Crystal, Symmetry, Method, Computed electronic band gap [eV]
W1 Zr4, I4/m, r2SCAN+SOC, 0.00